We ran DFT-PBEsol on MgZnScAs2 (#156) (remark: doubtful: the cell and its end members may not have kept one structure) and found that its energy of mixing from Mg2ScAs2 and Zn2ScAs2 in the P-3m1 structure is -5.688 meV/atom.